formula & space group & system & theory & result \\
\hline
Ta2Si & Fm-3m & - & r²SCAN+rVV10 & density of states N(E) averaged over approximately EF ± 0.2 eV 0.568 states/eV per atom; mean Fermi velocity ⟨vF⟩ 6.252 10⁵ m/s \\
rock salt HfN & Fm-3m & - & SCAN & density of states N(E) averaged over approximately EF ± 0.2 eV 0.295 states/eV per atom; mean Fermi velocity ⟨vF⟩ 11.22 10⁵ m/s \\
Pd4GeSi & P-6m2 & - & DFT (r2SCAN) & density of states N(E) averaged over approximately EF ± 0.2 eV 0.430 states/eV per atom \\
Ti3Ag & Pm-3m & +2% biaxial strain in (001), no Poisson relaxation & DFT-PBEsol & density of states N(E) averaged over approximately EF ± 0.2 eV 1.922 states/eV per atom; mean Fermi velocity ⟨vF⟩ 1.530 10⁵ m/s; spin polarisation in the vicinity of the Fermi level -7.97 % \\